crystal & space group & system & theory & result \\
\hline
AuSbSe & C2/m, monoclinic & using the AuSbTe cell parameters & DFT-r2SCAN & mean nearest-neighbour (NN) spacing 2.650 Å; average distance from the Se site to its 4 nearest neighbors 2.845 Å \\
In$_2$S$_3$ (indium sulphide) & R-3c, rhombohedral & +1% strain along [11-20], no Poisson relaxation & DFT-HSE06 & mean nearest-neighbour (NN) spacing 2.566 Å; shortest In–neighbor distance in the first coordination shell 2.563 Å; longest In bond length in the first coordination shell 2.725 Å \\
BaGe$_2$ (barium digermanide) & P6/mmm, hexagonal & using the BaSi$_2$ cell parameters & DFT-r2SCAN & mean nearest-neighbour (NN) spacing 2.749 Å; average distance from the Ge site to its 3 nearest neighbors 2.378 Å \\
HfPd3Te2Se6 & P1 & on the lattice of PtPd3Te2Se6 & DFT-r2SCAN & mean nearest-neighbour (NN) spacing 2.554 Å; average distance from the Hf site to its 6 nearest neighbors 2.698 Å \\
Sn2NbPbO6 & P4mm & on the lattice of Sn2TiPbO6 & DFT-r2SCAN & mean nearest-neighbour (NN) spacing 2.053 Å; average distance from the Nb site to its 5 nearest neighbors 1.957 Å \\
Ga$_5$N$_4$Sb & R3m, rhombohedral & +1% biaxial strain in (0001), no Poisson relaxation & r2SCAN+rVV10 & mean nearest-neighbour (NN) spacing 2.030 Å; shortest Sb–neighbor distance in the first coordination shell 2.701 Å; longest Sb bond length in the first coordination shell 2.701 Å \\
intermetallic Cu$_3$Ni$_3$Cd$_2$ & Pmmm, orthorhombic & using the Pt$_3$Ni$_3$Cd$_2$ cell parameters & DFT-r2SCAN & mean nearest-neighbour (NN) spacing 2.701 Å; average distance from the Cu site to its 12 nearest neighbors 2.744 Å \\
Mo3S4Se2 & Cm & +3% biaxial strain in the (001) plane, other dimensions held & HSE06+D3 & mean nearest-neighbour (NN) spacing 2.416 Å; shortest Mo–neighbor distance in the first coordination shell 2.379 Å; longest Mo bond length in the first coordination shell 2.520 Å \\
sodium beryllium arsenide NaBeAs & P6$_3$/mmc, hexagonal & +2% biaxial strain in (10-10), no Poisson relaxation & DFT-r2SCAN & mean nearest-neighbour (NN) spacing 2.523 Å; shortest As–neighbor distance in the first coordination shell 2.209 Å; longest As bond length in the first coordination shell 2.231 Å \\
HfGeO4 & Pc & on the lattice of HfZrO4 & DFT-PBEsol & mean nearest-neighbour (NN) spacing 1.922 Å; average distance from the Ge site to its 7 nearest neighbors 2.137 Å \\
intermetallic CrPt$_4$ & P-1, triclinic & -3.6% biaxial strain in (100), no Poisson relaxation & DFT-PBEsol & mean nearest-neighbour (NN) spacing 2.616 Å; shortest Pt–neighbor distance in the first coordination shell 2.612 Å; longest Pt bond length in the first coordination shell 2.783 Å \\
TiPt$_2$S$_2$Se$_4$ & Cm, monoclinic & [100]–[010] shear strain: +3% & HSE06+D3 & mean nearest-neighbour (NN) spacing 2.415 Å; shortest S–neighbor distance in the first coordination shell 2.317 Å; longest S bond length in the first coordination shell 2.468 Å \\